Calculated properties

tetragonal SnZn$_2$Se$_4$ (I$\bar{4}$) by OFR2 => volume 24.8 A^3/atom